Computed values

reaction Ir(CH2CHCHCH2)(Cp)* → Ir(CH2CHCHCH2)* + (Cp)* on Ir(211) precovered with 7.7 O per nm², slab cell with a surface area of 1.82 nm² | harmonic transition-state theory on RPBE//rev-vdW-DF2 (remark: the barrier may be too high, as the path starts above the reactants' lowest state; DFT didn't follow the whole path; may be too fast, as any rise to the separated fragments isn't counted; the reactant is unbound in this method, so this means little) | log10 of the forward rate constant in s⁻¹ at 200 °C -16.3 | log10 of the forward rate constant in s⁻¹ at 300 °C -11.3 | log10 of the forward rate constant in s⁻¹ at 400 °C -7.8
reaction Rh(cod)(Cp)* + O* → Rh(cyclo[CCHCHCHCH])(cod)* + OH* on Rh(211) precovered with 7.9 O per nm², 1.78 nm² cell, cod: 1,5-cyclooctadiene | harmonic transition-state theory on rev-vdW-DF2 (remark: this method missed its lab check on clean surfaces' barriers; the surface itself rearranges; the layer rearranges into a higher form than its reference, and a lower one may exist; an adsorbate's ring lies on the surface, and has nearly left its metal; may be too fast, as any rise to the separated fragments isn't counted) | log10(k<sub>f</sub>/s⁻¹) at 200 °C, per site at unit coverages 5.4 | log10(k<sub>f</sub>/s⁻¹) at 300 °C, per site at unit coverages 6.8 | log10(k<sub>f</sub>/s⁻¹) at 400 °C, per site at unit coverages 7.7
dissociation of adsorbed COOH into adsorbed CO and OH on Si-terminated ZrSi<sub>2</sub>(021) (lattice parameters c < a < b) | harmonic transition-state theory on r2SCAN+rVV10//rev-vdW-DF2 (remark: the same calculation in rev-vdW-DF2 missed its lab check on barriers; the barrier may be too low, as DFT didn't follow the whole path) | log10 of the forward rate constant in s⁻¹ at 200 °C 6.0 | log10 of the forward rate constant in s⁻¹ at 300 °C 7.5 | log10 of the forward rate constant in s⁻¹ at 400 °C 8.6 | log10 of the site-normalized backward rate constant in s⁻¹ at unit coverages, 300 °C 0.1
surface decomposition of CH<sub>3</sub>NC(CH<sub>3</sub>)N* to CH<sub>3</sub>NC(CH<sub>2</sub>)N* + H* on the Al termination of NiAl(100) | harmonic transition-state theory on RPBE//rev-vdW-DF2 | log10 of the forward rate constant in s⁻¹ at 200 °C 0.7 | log10 of the forward rate constant in s⁻¹ at 300 °C 2.8 | log10 of the forward rate constant in s⁻¹ at 400 °C 4.2 | log10 of the site-normalized backward rate constant in s⁻¹ at unit coverages, 300 °C -0.4
the reaction SiH3Cl* → SiH3* + Cl* on Si-terminated CoSi2(111) precovered with 3.4 (EtCp) per nm², 1.49 nm² cell | harmonic transition-state theory on RPBE//rev-vdW-DF2 (remark: the layer has a lower arrangement that the search missed; no saddle, and the path may rise further; the reactant is unbound in this method, so this means little) | log10 of the forward rate constant in s⁻¹ at 200 °C -16.1 | log10 of the forward rate constant in s⁻¹ at 300 °C -11.0 | log10 of the forward rate constant in s⁻¹ at 400 °C -7.5
reaction Ru(CO)4* → Ru(CO)3* + CO* on Ru/Si-terminated CsCl-type RuSi(110) precovered with 5.1 Cl per nm², slab cell with a surface area of 0.97 nm² | harmonic transition-state theory on r2SCAN+rVV10//rev-vdW-DF2 (remark: the same calculation in rev-vdW-DF2 missed its lab check on clean surfaces' barriers; the layer rearranges into a higher form than its reference, and a lower one may exist; the barrier may be too high, as the path starts above the reactants' lowest state; the saddle has no imaginary mode on a rigid slab; may be too fast, as any rise to the separated fragments isn't counted) | log10 of the forward rate constant in s⁻¹ at 200 °C 3.8 | log10 of the forward rate constant in s⁻¹ at 300 °C 5.2 | log10 of the forward rate constant in s⁻¹ at 400 °C 6.3
reaction Ti(CH2)(CH3)Cp2* → Ti(CH3)Cp2* + CH2* on Si/Ti-terminated Ti5Si3(0001) | harmonic transition-state theory on optB88-vdW//rev-vdW-DF2 (remark: the same calculation in rev-vdW-DF2 missed its lab check on barriers; a bond is so stretched that an adsorbate may be little more than its pieces; the program warned about an electronic state; an adsorbate's ring lies on the surface, and has nearly left its metal; the barrier may be far too high, as the path may not begin at the reactant's lowest pose) | log10 of the forward rate constant in s⁻¹ at 200 °C 2.9 | log10 of the forward rate constant in s⁻¹ at 300 °C 4.6 | log10 of the forward rate constant in s⁻¹ at 400 °C 5.8
the reaction MoO2(acac)2* → MoO(acac)2* + O* on Mo(110) precovered with 4.6 O per nm², 1.75 nm² cell, acac: acetylacetonate | harmonic transition-state theory on r2SCAN+rVV10//rev-vdW-DF2 (remark: the same calculation in rev-vdW-DF2 missed its lab check on clean surfaces' barriers; the barrier may be too high, as the path starts above the reactants' lowest state; the saddle has no imaginary mode on a rigid slab; may be too fast, as any rise to the separated fragments isn't counted) | log10 of the forward rate constant in s⁻¹ at 200 °C 6.9 | log10 of the forward rate constant in s⁻¹ at 300 °C 8.0 | log10 of the forward rate constant in s⁻¹ at 400 °C 8.8 | log10 of the probability of reaction per impinging gas molecule at 300 °C, provided the layer does not block it 0.0
Cl–H bond cleavage in HCl* on Al-terminated Al<sub>3</sub>Ta(110) precovered to 9.3 C per nm², slab cell with a surface area of 1.4 nm² | harmonic transition-state theory on r2SCAN+rVV10//rev-vdW-DF2 (remark: the same calculation in rev-vdW-DF2 missed its lab check on clean surfaces' barriers; the surface itself rearranges; an adsorbed state may be short-lived; the layer has a lower arrangement that the search missed; the barrier may be far too high, as the path may not begin at the reactant's lowest pose; the layer rearranges into a higher form than its reference, and a lower one may exist; the search may have missed a lower arrangement of the layer; may include a further rebuilding of the surface) | log10 of the forward rate constant in s⁻¹ at 200 °C 9.3 | log10 of the forward rate constant in s⁻¹ at 300 °C 9.8 | log10 of the forward rate constant in s⁻¹ at 400 °C 10.1
reaction ZrCp2Cl2* + AlCl2* → ZrCp2Cl* + AlCl3* on Al-terminated D023-ZrAl3(110) | harmonic transition-state theory on RPBE//rev-vdW-DF2 (remark: a lower minimum lies just before the saddle) | log10(k<sub>f</sub>/s⁻¹) at 200 °C, per site at unit coverages 8.1 | log10(k<sub>f</sub>/s⁻¹) at 300 °C, per site at unit coverages 8.7 | log10(k<sub>f</sub>/s⁻¹) at 400 °C, per site at unit coverages 9.1
RuCl4* → RuCl3* + Cl* on the Al-terminated RuAl(100) surface with 4.7 C2H5/nm² preadsorbed, 1.07 nm² cell | harmonic transition-state theory on optB88-vdW//rev-vdW-DF2 (remark: the same calculation in rev-vdW-DF2 missed its lab check on clean surfaces' barriers; the layer rearranges into a higher form than its reference, and a lower one may exist; the barrier may be too high, as the path starts above the reactants' lowest state; may be too fast, as any rise to the separated fragments isn't counted) | log10 of the forward rate constant in s⁻¹ at 200 °C 8.5 | log10 of the forward rate constant in s⁻¹ at 300 °C 9.4 | log10 of the forward rate constant in s⁻¹ at 400 °C 10.0
reaction ScI3* + Si* → ScI2* + SiI* on Sc/Si-terminated ScSi(010) (axes c < a < b) | harmonic transition-state theory on rev-vdW-DF2 (remark: this method missed its lab check on barriers; no saddle, and the path may rise further) | log10(k<sub>f</sub>/s⁻¹) at 200 °C, per site at unit coverages -5.8 | log10(k<sub>f</sub>/s⁻¹) at 300 °C, per site at unit coverages -2.6 | log10(k<sub>f</sub>/s⁻¹) at 400 °C, per site at unit coverages -0.4 | log10 of the site-normalized backward rate constant in s⁻¹ at unit coverages, 300 °C 9.8
*SiFCH<sub>3</sub> decomposition to *CH<sub>3</sub> + *SiF over the Ni/Si-terminated (010) facet of NiSi (lattice constants b < a < c) | harmonic transition-state theory on rev-vdW-DF2 (remark: this method missed its lab check on barriers) | log10 of the forward rate constant in s⁻¹ at 200 °C 6.5 | log10 of the forward rate constant in s⁻¹ at 300 °C 7.4 | log10 of the forward rate constant in s⁻¹ at 400 °C 8.1 | log10 of the site-normalized backward rate constant in s⁻¹ at unit coverages, 300 °C 4.2
the reaction Ru(tmm)(CO)3* + O* → Ru(tmm)(CO)2* + CO2* on Ru(10-15) precovered with 8.9 O per nm², 1.69 nm² cell, tmm: trimethylenemethane | harmonic transition-state theory on r2SCAN+rVV10//rev-vdW-DF2 (remark: the same calculation in rev-vdW-DF2 missed its lab check on clean surfaces' barriers; the layer rearranges into a higher form than its reference, and a lower one may exist; an adsorbed state may be short-lived; the layer rearranges into a lower form than its reference; the layer has a lower arrangement that the search missed; the barrier may be far too high, as the path may not begin at the reactant's lowest pose; the search may have missed a lower arrangement of the layer; the barrier may be too low, as DFT didn't follow the whole path; DFT didn't follow the whole path; may be too fast, as any rise to the separated fragments isn't counted) | log10(k<sub>f</sub>/s⁻¹) at 200 °C, per site at unit coverages -4.9 | log10(k<sub>f</sub>/s⁻¹) at 300 °C, per site at unit coverages -1.8 | log10(k<sub>f</sub>/s⁻¹) at 400 °C, per site at unit coverages 0.4
CH<sub>2</sub>CNH(ads) → CH<sub>2</sub>CN(ads) + H(ads) on HfN(100) with mixed Hf/N termination | harmonic transition-state theory on optB88-vdW//rev-vdW-DF2 (remark: the same calculation in rev-vdW-DF2 missed its lab check on barriers) | log10 of the forward rate constant in s⁻¹ at 200 °C 3.1 | log10 of the forward rate constant in s⁻¹ at 300 °C 4.9 | log10 of the forward rate constant in s⁻¹ at 400 °C 6.2 | log10 of the site-normalized backward rate constant in s⁻¹ at unit coverages, 300 °C -1.9 | log10 γ at 300 °C, γ = reaction probability per gas-surface collision 0.0
reaction Al(N(CH3)2)2(acac)* → Al(N(CH3)2)(acac)* + N(CH3)2* on Al-terminated Ni2Al3(10-11), acac: acetylacetonate | harmonic transition-state theory on r2SCAN+rVV10//rev-vdW-DF2 (remark: the same calculation in rev-vdW-DF2 missed its lab check on barriers) | log10 of the forward rate constant in s⁻¹ at 200 °C 7.1 | log10 of the forward rate constant in s⁻¹ at 300 °C 8.2 | log10 of the forward rate constant in s⁻¹ at 400 °C 9.0 | log10 of the site-normalized backward rate constant in s⁻¹ at unit coverages, 300 °C 6.2 | log10 γ at 300 °C, γ = reaction probability per gas-surface collision 0.0
elementary step *Al(CH3)2 + *WBr5 → *Al(CH3)2Br + *WBr4 on the W(110) surface | harmonic transition-state theory on optB88-vdW//rev-vdW-DF2 (remark: the same calculation in rev-vdW-DF2 missed its lab check on barriers; the saddle is mainly another motion than the bond's breaking; a reactant or product has no intact minimum; further bonds break past the saddle) | log10(k<sub>f</sub>/s⁻¹) at 200 °C, per site at unit coverages 10.9 | log10(k<sub>f</sub>/s⁻¹) at 300 °C, per site at unit coverages 11.1 | log10(k<sub>f</sub>/s⁻¹) at 400 °C, per site at unit coverages 11.3
reaction Cu(Me-amd)* → Cu* + Me-amd* on Al-terminated θ-CuAl2(001) precovered with 2.2 Me-amd per nm², 1.83 nm² cell, Me-amd: N,N'-dimethylacetamidinate | harmonic transition-state theory on rev-vdW-DF2 (remark: this method missed its lab check on clean surfaces' barriers; the surface itself rearranges; it may split as it lands; the layer has a lower arrangement that the search missed; the saddle has no imaginary mode on a rigid slab; may be too fast, as any rise to the separated fragments isn't counted) | log10 of the forward rate constant in s⁻¹ at 200 °C 12.1 | log10 of the forward rate constant in s⁻¹ at 300 °C 12.2 | log10 of the forward rate constant in s⁻¹ at 400 °C 12.2
reaction AlH3(N(CH3)3)* → AlH2(N(CH3)3)* + H* on Al/Sc-terminated Al3Sc(111) precovered with 2.5 (MeCp) per nm², slab cell with a surface area of 2.03 nm² | harmonic transition-state theory on rev-vdW-DF2 (remark: this method missed its lab check on clean surfaces' barriers; the surface itself rearranges; the layer rearranges into a higher form than its reference, and a lower one may exist; it may split as it lands; may include a further rebuilding of the surface; may be too fast, as any rise to the separated fragments isn't counted) | log10 of the forward rate constant in s⁻¹ at 200 °C 9.4 | log10 of the forward rate constant in s⁻¹ at 300 °C 9.8 | log10 of the forward rate constant in s⁻¹ at 400 °C 10.2
reaction Si<sub>3</sub>H<sub>8</sub>* → SiH<sub>3</sub>SiH<sub>2</sub>SiH<sub>2</sub>* + H* on Ni-terminated δ-Ni<sub>2</sub>Si(100) (axes b < a < c) precovered with 2.9 PF<sub>3</sub> per nm², slab cell with a surface area of 1.05 nm² | harmonic transition-state theory on rev-vdW-DF2 (remark: this method missed its lab check on clean surfaces' barriers; the layer rearranges into a higher form than its reference, and a lower one may exist; an adsorbate has partly split; it may split as it lands) | log10 of the forward rate constant in s⁻¹ at 200 °C 12.7 | log10 of the forward rate constant in s⁻¹ at 300 °C 12.8 | log10 of the forward rate constant in s⁻¹ at 400 °C 12.9
reaction MoI* + H* → Mo* + HI* on Mo/Si-terminated tetragonal MoSi2(110) | harmonic transition-state theory on rev-vdW-DF2 (remark: this method missed its lab check on barriers; no saddle, and the path may rise further) | log10(k<sub>f</sub>/s⁻¹) at 200 °C, per site at unit coverages -6.1 | log10(k<sub>f</sub>/s⁻¹) at 300 °C, per site at unit coverages -2.8 | log10(k<sub>f</sub>/s⁻¹) at 400 °C, per site at unit coverages -0.5 | log10 of the site-normalized backward rate constant in s⁻¹ at unit coverages, 300 °C 12.6
reaction CO* → C* + O* on Si-terminated HfSi(210) (axes b < c < a) | harmonic transition-state theory on RPBE//rev-vdW-DF2 (remark: the surface itself rearranges) | log10 of the forward rate constant in s⁻¹ at 200 °C -6.5 | log10 of the forward rate constant in s⁻¹ at 300 °C -3.1 | log10 of the forward rate constant in s⁻¹ at 400 °C -0.8 | log10 of the site-normalized backward rate constant in s⁻¹ at unit coverages, 300 °C -8.5 | log10 γ at 300 °C, γ = reaction probability per gas-surface collision -12.7
the reaction CH3CHCH2* → CH2CHCH2* + H* on Si-terminated PtSi(011) (axes b < a < c) precovered with 15.8 Si per nm², 1.58 nm² cell | harmonic transition-state theory on rev-vdW-DF2 (remark: this method missed its lab check on clean surfaces' barriers; the surface itself rearranges; the barrier may be too high, as the path starts above the reactants' lowest state; the search may have missed a lower arrangement of the layer) | log10 of the forward rate constant in s⁻¹ at 200 °C -5.4 | log10 of the forward rate constant in s⁻¹ at 300 °C -2.0 | log10 of the forward rate constant in s⁻¹ at 400 °C 0.3
conversion of surface-bound Me-amd and CH<sub>3</sub>CH<sub>2</sub>OH into surface-bound HMe-amd and CH<sub>3</sub>CH<sub>2</sub>O on cobalt (0001), HMe-amd: N,N'-dimethylacetamidine, Me-amd: N,N'-dimethylacetamidinate | harmonic transition-state theory on RPBE//rev-vdW-DF2 | log10(k<sub>f</sub>/s⁻¹) at 200 °C, per site at unit coverages 8.9 | log10(k<sub>f</sub>/s⁻¹) at 300 °C, per site at unit coverages 9.3 | log10(k<sub>f</sub>/s⁻¹) at 400 °C, per site at unit coverages 9.6 | log10 of the site-normalized backward rate constant in s⁻¹ at unit coverages, 300 °C 11.2